Simulation summary

Calculations on a neutral vacancy on the palladium sublattice (next to 2 Co, 6 Ni and 5 Pd) in Co3Pd2Ni5 (No. 8) (30-atom host supercell) with r2SCAN-L yield a density of states within about 0.4 eV of the Fermi energy of 1.229 states/eV per atom, a spin polarization around the Fermi energy of -73.26 %, a total magnetic moment per cell of 27.92 μ_B and a highest spin moment of any atom of 1.945 μ_B.